(231) tetragonal Zr4Ir surface [I4/m, tetragonal]
functional: DFT (r2SCAN)
specific surface energy: 1.76 J/m²

(211) tetragonal ZnIn2SnP4 surface [I-42m, tetragonal]
functional: r2SCAN+rVV10
specific surface energy: 0.96 J/m²